First-principles data

LuSi in #63, Si on the Lu site (Si_Lu); RPBE + dilute-defect thermodynamics with r²SCAN vibrations (remark: not checked against measurements); log10 of the equilibrium concentration per lattice site at 400 °C (stoichiometric crystal) -16.5; log10 of the equilibrium concentration per lattice site at 400 °C (0.2 at.% excess Lu) -38.1; log10 of the equilibrium concentration per lattice site at 400 °C (0.2 at.% excess Si) -2.7
TaSi₂ in #180, Si on the Ta site (Si_Ta); r²SCAN + dilute-defect thermodynamics with r²SCAN vibrations (remark: not checked against measurements); log10 of the equilibrium concentration per lattice site at 400 °C (stoichiometric crystal) -23.7; log10 of the equilibrium concentration per lattice site at 400 °C (0.2 at.% excess Si) -5.3; log10 of the equilibrium concentration per lattice site at 400 °C (0.2 at.% excess Ta) -44.7
Al3Ta in I4/mmm, interstitial Ta, Ta-Al dumbbell on Al's site, oriented about ⟨001⟩, D022 structure; PBEsol + dilute-defect thermodynamics with r²SCAN vibrations (remark: not checked against measurements); log10 of the equilibrium concentration per lattice site at 400 °C (stoichiometric crystal) -47.2; log10 of the equilibrium concentration per lattice site at 400 °C (0.2 at.% excess Al) -53.7; log10 of the equilibrium concentration per lattice site at 400 °C (0.2 at.% excess Ta) -42.2
AlZr₃ in #221, Al interstitial (Alᵢ), most favourable hollow-site position identified, excluding dumbbell configurations; r²SCAN + dilute-defect thermodynamics with r²SCAN vibrations (remark: not checked against measurements); log10 of the equilibrium concentration per lattice site at 400 °C (stoichiometric crystal) -25.0; log10 of the equilibrium concentration per lattice site at 400 °C (0.2 at.% excess Al) -22.8; log10 of the equilibrium concentration per lattice site at 400 °C (0.2 at.% excess Zr) -27.2